Simulation summary

According to MACE-MPA-0 (machine-learned potential), MgZnH4Se2O10 (space group P-1) has a Voigt–Reuss–Hill shear modulus of 24.10 GPa, a Hill Young's modulus E$_{H}$ of 62.03 GPa, a maximum phonon frequency at Γ (simulation cell) of 3156 1/cm, an alloy formation enthalpy from the C2/c parent compounds MgH$_{2}$SeO$_{5}$ and ZnH$_{2}$SeO$_{5}$ of -0.940 meV atom⁻¹, a Poisson's ratio (Voigt–Reuss–Hill average) of 0.287 and a longitudinal sound velocity v$_{l}$ (polycrystalline) of 4.910 km/s.